DFT results

## Ge(100)-p(2×2) (clean, buckled dimers), surface Ge atom (bonded to 2 Ge, and to N of the adsorbate; 0.7 Å below the adsorbate-free surface's top heavy atom) beside reacted NH (inserted into a surface Ge-Ge bond), coverage 0.78 per nm²
r2SCAN ΔSCF on r2SCAN+rVV10 geometries results
remark: a 3p hole stands in for the 3d one; other products may be lower
ΔBE_initial(Ge 3d5/2) vs. substrate peak: 0.55 eV